First-principles data

We ran r²SCAN on BeCd4SSe4 (R3m) and found that its harmonic average of the effective mass of holes over crystal directions is 0.335 m0.
When Ti$_4$MnAu$_3$ (P4/mmm) is calculated with r²SCAN, the lattice parameter a is 2.995 Å and the c is 14.24 Å.
When the (001) face of Sc$_2$BiO (P4/nmm) (slab thickness = 8.3 Å) is calculated with HSE, the mean density of states in a window of roughly ±0.2 eV centred on E$_F$ is 0.511 states/eV per atom.
We ran r²SCAN on ThOsSi3 (I4mm) and found that its mean atomic volume is 18 Å³ per atom.
We ran r²SCAN on Ta2Nb2C3 (R-3m) and found that its mean atomic volume is 12 Å³ per atom.
When a neutral vacancy on the S sublattice (site 2 of 4) in TiMoS$_2$Se$_2$ (Pm) (24-atom supercell, referenced to the pure elements) is calculated with DFT-LDA (remark: doubtful: it includes the strain energy of another functional's geometry), the E$_{form}$ is 4.0 eV.
When ScGa$_3$Al$_2$P$_6$ (C222) is calculated with PET-OMAD-S (machine-learned potential), the incompressibility is 78 GPa.
We ran r²SCAN on the (010) surface of Sr2CdTeO6 (C2/m) (11.5 Å film) and found that its γ$_{surf}$ is 1.1 J/m².
When Zn$_2$SiF$_8$ (C2/m) is calculated with PET-MAD-S 1.6 (machine-learned potential), the incompressibility is 79 GPa.
When Nb10CuRh (C2/m) is calculated with HSE, the ΔE$_f$ is -0.1 eV/atom.
When Pt$_2$PdTe$_6$ (P$\bar{3}$1m) is calculated with r²SCAN+SOC, the mean density of states in a window of roughly ±0.2 eV centred on E$_F$ is 0.360 states/eV per atom.
We ran MACE-MPA-0 (machine-learned potential) on Zr$_4$MnRh$_3$ (P4/mmm) and found that its elastic stiffness c44 is 41.91 GPa, its ν$_{VRH}$ is 0.364, its isotropic aggregate V$_P$ is 4.743 km/s, its transverse sound velocity v$_t$ of the polycrystalline aggregate is 2.191 km/s and its Debye temperature from elastic constants is 282.7 K.
We ran GGA-PBEsol on ordered Sn$_{0.25}$Ge$_{0.75}$ (P$\bar{1}$) and found that its mean density of states in a window of roughly ±0.4 eV centred on E$_F$ is 0.091 states/eV per atom.
When the (110) face of Au$_4$Ag$_3$Al (P4/mmm) (slab thickness = 8.4 Å) is calculated with HSE, the mean density of states in a window of roughly ±0.2 eV centred on E$_F$ is 0.242 states/eV per atom.
When a neutral vacancy on the W sublattice in Ti$_3$W (Cmcm) (simulation box of 32 atoms) is calculated with HSE, the mean density of states in a window of roughly ±0.4 eV centred on E$_F$ is 0.844 states/eV per atom.
We ran r²SCAN on the (100) face of TaGa$_2$Al (I4/mmm) (slab thickness = 15.2 Å) and found that its theoretical electronic band gap is 0.0 eV.
We ran PET-OMat-S (machine-learned potential) on TiCoGe (P6$_3$mc) and found that its lowest optical phonon frequency at Γ (imaginary shown as negative) is 123.6 cm⁻¹.
When a 2D slab of HfTiVSe$_6$ (Cm) (thickness 1 layer) is calculated with HISS, the largest on-site spin moment is 1.826 μ_B.
When Y4RhAl (F-43m) is calculated with r²SCAN+SOC, the ΔE$_f$ is -0.6 eV/atom.
When Ru$_3$PtCu$_2$Al$_2$ (Fmmm) is calculated with r²SCAN, the ΔE$_f$ is -0.3 eV/atom.
We ran r²SCAN on TiVO$_4$ (C222$_1$) and found that its net spin moment is 0.2 μ_B/atom.
We ran HSE on the (11-20) surface of Ba2SeTe (R-3m) (9.5 Å film) and found that its theoretical E$_g$^dir is 2.671 eV.
When Cs substituting for Ba in BaZnGa (P63/mmc) (1 in 8) is calculated with r²SCAN+D4, the mean density of states in a window of roughly ±0.4 eV centred on E$_F$ is 0.778 states/eV per atom.
When substitutional Co (12-fold site) in Cr (Pm$\bar{3}$n) (substituted fraction x = 1/32) is calculated with GGA-PBEsol, the mean density of states in a window of roughly ±0.4 eV centred on E$_F$ is 0.888 states/eV per atom.